r²SCAN run on ordered Pb₂SnSe₀.₅S₀.₅Te₂ [C2] (remark: doubtful: the cell and its end members may not have kept one structure) finished: energy relative to the composition-weighted average of Pb₂SnSeTe₂ and Pb₂SnSTe₂ in their Imm2 forms = -0.047 meV per atom